Calculated properties

LAK on r²SCAN geometries gives an O atom (bonded to 1 In and 2 Ga at 1.80 to 2.17 Å) in low-density a-InGaZnO4 (ρ = 5.53 g/cm³) (undefected host, quenched structure no. 3) (remark: such values missed their lab check; a learned potential made the glass) a nuclear quadrupole coupling constant C_Q of ¹⁷O of 3.93 MHz.